First-principles data

[LDA] (Mg, Zr)-codoped AlN in the rocksalt structure (12.5% and 12.5% of cation sites, respectively), 0 GPa, Al36Mg6Zr6N48 quasirandom supercell, single configuration (remark: the same calculation in r2SCAN+rVV10 missed its lab check): E − E_wz = 132.5 meV per formula unit
[r2SCAN] lanthanum-doped zinc blende Zn0.67Mg0.33O, 12.5% of cation sites, with vacancy compensation on 6.25% of cation sites, 0 GPa, Zn23Mg16La6O48 quasirandom supercell, single configuration (remark: not checked against measurements): E − E_wz = 19.7 meV per formula unit
[PBEsol] rock salt AlN with Zn on 8.33% of the cation sites and Sn on 8.33% of the cation sites, stress-free, one quasi-random Al40Zn4Sn4N48 cell (remark: the same calculation in r2SCAN+rVV10 missed its lab check): E − E_wz = 304.2 meV per formula unit
[PBEsol] layered hexagonal ZnS doped with 8.33 cat% Cd, held flat, 0 GPa, Zn44Cd4S48 quasirandom supercell, single configuration (remark: not checked against measurements): E − E_wz = 327.2 meV per formula unit
[LDA] (Mg, Ti)-codoped Al0.75Sc0.25N in the rocksalt structure (8.33% and 8.33% of cation sites, respectively), 0 GPa, Al28Sc12Ti4Mg4N48 quasirandom supercell, single configuration (remark: the same calculation in r2SCAN+rVV10 missed its lab check): E − E_wz = -44.0 meV per formula unit
[r²SCAN+rVV10] layered hexagonal polymorph of Al0.75Sc0.25N (kept unbuckled) containing 2.08% hafnium in its cation sublattice and 2.08% carbon in its anion sublattice, 0 GPa, Al35Sc12HfCN47 quasirandom supercell, single configuration (remark: not checked against measurements): E − E_wz = 103.9 meV per formula unit
[LDA] layered hexagonal (held flat) ZnS with Mg on 50% of the cation sites, stress-free, one quasi-random Zn24Mg24S48 cell (remark: not checked against measurements): E − E_wz = 188.7 meV per formula unit
[r2SCAN] rock salt Al0.75Sc0.25N with C on 4.17% of the anion sites and O on 4.17% of the anion sites, 0 GPa, Al36Sc12C2N44O2 quasirandom supercell, single configuration (remark: the same calculation in r2SCAN+rVV10 missed its lab check): E − E_wz = 218.3 meV per formula unit
[PBEsol] gallium-doped zinc blende Zn0.67Mg0.33O, 4.17% of cation sites, with vacancy compensation on 2.08% of cation sites, 0 GPa, Zn29Mg16Ga2O48 quasirandom supercell, single configuration (remark: not checked against measurements): E − E_wz = 31.0 meV per formula unit
[r2SCAN] layered hexagonal phase of AlN containing magnesium at 25% and tungsten at 8.33% of the cation sites, constrained to stay flat, 0 GPa, Al32Mg12W4N48 quasirandom supercell, single configuration (remark: not checked against measurements; a structure has almost no gap, so the k-mesh may be too coarse): E − E_wz = 111.9 meV per formula unit